formula	case	functional	remark	Et − Ev (+1/0), 4H-SiC [eV]	+1/0 transition level below the CBM of 4H-SiC [eV]	+1/0 CTL referenced to the VBM of amorphous SiO₂ [eV]	(+1/0) charge transition level below the CBM of amorphous SiO₂ [eV]	Et − Ev (0/-1), 4H-SiC [eV]	0/-1 transition level below the CBM of 4H-SiC [eV]
interstitial H near the interface of SiO2 on 4H-SiC(1-100)	1.8 Å into the amorphous SiO2 from interface 1, bonded to 1 O at charge +1, bonded to 1 O at charge -1	HSE06	one site in one model; the H stays a proton, with its electrons on the stack's own atoms; this method missed its lab check	1.60	1.54	3.79	3.68	1.62	1.52